Calculated properties

compound & space group & functional & remark & result \\
\hline
In$_{2}$Mg & Cmmm, orthorhombic & DFT-r2SCAN & - & E$_{form}$ -0.09 eV/atom \\
Ba$_{2}$NpS$_{6}$ & I$\bar{4}$m2, tetragonal & DFT (LDA) & - & 1/α at 30.4 nm (TDDFT) 53.1 nm; 1/α at 58.4 nm (TDDFT) 9.2 nm; TDDFT reflectance at 30.4 nm 0.57 %; TDDFT reflectance at 58.4 nm 12.5 %; optical penetration depth at 30.4 nm divided by that at 58.4 nm 5.8 \\
TeSe5 & P2 & r²SCAN with independent particles and optB86b-vdW's gap, where absorption reaches 1 per μm & by direct transitions alone, 0.19 eV above the indirect gap & E(α = 1 μm⁻¹) 0.48 eV \\
HNa$_{3}$Se & Pm$\bar{3}$m, cubic & r²SCAN+rVV10 & - & E$_{form}$ -0.86 eV/atom \\